Calculated properties

Calculations on aqueous [Co(NH3)2(H2O)4]³⁺ (octahedral, singlet) with B3LYP-D4/C-PCM with no outer waters yield a cobalt–ammonia bond length of 1.921 Å, a shortest Co–OH2 bond length of 1.928 Å and a longest Co–O(H2O) bond of 1.967 Å.